Computed values

When matlockite-type GdOCl is calculated with PBEsol+D3(BJ)+U, the net magnetization is 2.33 Bohr magnetons per atom.

We ran PBEsol on Cu₂In₂Sb(100) surface (#12) (4.3 Å slab) and found that its N(E) within ~0.2 eV of EF is 0.771 states/eV per atom.

When a (101̄0)-oriented slab of La₆AlSb₂ (thickness: approx. 7 Å, indexing: ordered cell, substitution: Y for outermost La) is calculated with PBEsol, the N(E) within ~0.2 eV of EF is 1.820 states/eV per atom.

When RaPtBr₃Cl₃ (#8) is calculated with HSE06, the ΔEf is -1.25 eV/atom.

We ran PBEsol on neutral N on the C site in Hf₄Ti₂CN₅ (#156) (simulation box of 48 atoms) and found that its N(E) within ~0.4 eV of EF is 0.311 states/eV per atom.

We ran LDA on Bi3AsTe3 (P21/m) (remark: doubtful: it includes the strain energy of another functional's geometry) and found that its ΔEf is -0.06 eV/atom.

When a Sn-on-Al substitution in ordered Ga₀.₇₅Al₀.₂₅N (#42) (1 in every 4 substituted) is calculated with LDA (remark: doubtful: it includes the strain energy of another functional's geometry), the substitution energy E_sub is 4.65 eV.

When a Cd-on-Ga substitution (site 1 of 3) in InGa₃Al₂N₆ (#156) (1 in every 12 substituted) is calculated with SevenNet-l3i5+D3(BJ) (machine-learned potential), the substitution energy E_sub is 3.14 eV.

When a neutral native O interstitial in BaYCuNiO₅ (#99) (36-atom cell, μi = μi(pure element)) is calculated with r²SCAN+rVV10, the formation energy E_f is -0.81 eV.

We ran r²SCAN+rVV10 on Ni2B (Pnma) and found that its N(E) within ~0.4 eV of EF is 0.578 states/eV per atom.

When a neutral Se-site vacancy in CrSeBr (#156) (simulation box of 27 atoms) is calculated with r²SCAN, the total magnetic moment per cell is 29 μ_B and the maximum local spin moment is 3.581 μ_B.

When a neutral In-site vacancy in BiInF₆ (#148) (simulation box of 32 atoms) is calculated with rVV10, the total magnetic moment per cell is 3 μ_B and the maximum local spin moment is 0.253 μ_B.

We ran r²SCAN+rVV10 on a Si-on-Ga substitution in In₂GaP₂Sb (#44) (1 in every 5 substituted) and found that its computed largest spacing between adjacent energy levels near the Fermi level is 0.786 eV and its computed highest occupied to lowest unoccupied eigenvalue gap is 0.000 eV.

When Zr substituting for Mo in β-MoB2 (R-3m) (1 in 8) is calculated with r²SCAN, the N(E) within ~0.4 eV of EF is 0.261 states/eV per atom.

When a W-on-Ti substitution in TiMo₂Si₂C₅ (#160) (1 in every 4 substituted) is calculated with PBEsol, the substitution energy E_sub is 0.99 eV.

When Sr₆Te₂SeI₆ (#12) is calculated with MACE-MPA-0+D3(BJ) (machine-learned potential), the K0 is 21 GPa.

We ran LAK on MoNi₂Si₃ (#26) (remark: doubtful: it includes the strain energy of another functional's geometry) and found that its ΔEf is -0.32 eV/atom.

We ran BEEF-vdW on Ta₆SnPb (#210) and found that its N(E) within ~0.4 eV of EF is 0.973 states/eV per atom.

We ran LDA on W substituting for Sn in SrSnO3 (Imma) (1 in 6) (remark: doubtful: the moment doesn't fit the electron count, so bands are partly filled on this k-mesh) and found that its total magnetic moment per cell is 1.779 μ_B and its maximum local spin moment is 1.256 μ_B.

We ran r²SCAN on HfCrN(100) surface (#129) (4.6 Å slab) (remark: doubtful) and found that its net magnetization is 0.49 Bohr magnetons per atom.

When WCr(110) surface (#221) (4.2 Å slab) is calculated with r²SCAN, the mean nearest-neighbour (NN) spacing is 2.438 Å, the geometric slab thickness excluding atomic radii is 1.990 Å and the shortest interatomic distance d_min is 2.438 Å.

We ran PBEsol on a neutral Zn vacancy (3-fold site) in Zn2GeSiN4 (Pm) (32-atom cell, from the pure elements) and found that its formation energy E_f is 4.18 eV.

When Ca₂BiSb(112̄0) surface (#160) (4.9 Å slab) is calculated with PBEsol, the E_vac − E_CBM is 3.55 eV.

When CoNi₃Si₄(110) surface (#26) (8.5 Å slab) is calculated with r²SCAN, the computed bandgap energy is 0.00 eV.

We ran HSE06 on RuNi₄Ga₅(110) surface (#123) (4.2 Å slab) and found that its E_vac − EF is 4.79 eV.

When an Ir-on-Ti substitution in cubic SrTiO₃ (#221) (1 in every 8 substituted) is calculated with WC (remark: doubtful: it includes the strain energy of another functional's geometry), the substitution energy E_sub is 7.76 eV.

When As substituting for S in Zn4O3S (I-42m) (1 in 4) is calculated with LAK (remark: doubtful), the total magnetic moment per cell is 0.334 μ_B and the maximum local spin moment is 0.105 μ_B.

We ran r²SCAN on Ti₃Nb₂Al₂C₃ (#160) and found that its lattice parameter a is 3.081 Å and its lattice constant c is 48.87 Å.

When CdHfN₂ (#156) is calculated with PBEsol, the conduction-band effective mass is 0.21 mₑ.

When Ca₃Pd₂Au₇(100) surface (#12) (4.5 Å slab) is calculated with PBEsol, the E_vac − EF is 4.02 eV.

When Ca₃Zn₂Si₄ (#12) is calculated with r²SCAN, the lattice parameter a is 11.18 Å, the lattice parameter b is 4.121 Å, the lattice constant c is 8.244 Å, the mass per unit volume is 3.207 g/cm^3, the mean nearest-neighbour (NN) spacing is 2.622 Å and the lattice angle β of the conventional cell is 97.67 °.

We ran PBEsol on TiMo3 (P21/m) and found that its N(E) within ~0.2 eV of EF is 0.639 states/eV per atom.